r²SCAN run on SrCaLaBiO6 (Pc), (010) surface plane, terminated by O over O and LaO, from the bulk band edges finished: electron affinity (EA) = 3.42 eV
HSE06 run on AgScS2 (P-3m1), (10-12) surface plane, terminated by S over AgSc, from the bulk band edges finished: electron affinity (EA) = 4.16 eV